Calculated properties

the intermediate in the aqueous cleavage of the Si-N bond of Si(NH2)3-NH2 (a cluster model of silicon nitride) by water (2 further explicit waters, in pure water, associative path; at this point: adduct) was studied in B3LYP-D4/C-PCM, where its Si-N distance (bond to the leaving group) equals 2.111 Å, its Si-O distance (new bond) equals 1.739 Å and its angle between the new bond and the bond to the leaving group equals 176 degrees.

TS1 of aqueous Si-N bond scission by acid hydrolysis with H<sub>3</sub>O⁺ in the SiN cluster model SiF<sub>3</sub>-N(SiH<sub>3</sub>)<sub>2</sub> (2 further explicit waters, etchant at 1 mol/L, associative path; at this point: Si-O forms) was studied in B3LYP-D4/C-PCM, where its Si-N distance (bond to the leaving group) equals 1.684 Å, its magnitude of the imaginary frequency equals 71 cm-1, its Si-O distance (forming bond) equals 2.480 Å and its angle between the forming bond and the bond to the leaving group equals 82 degrees.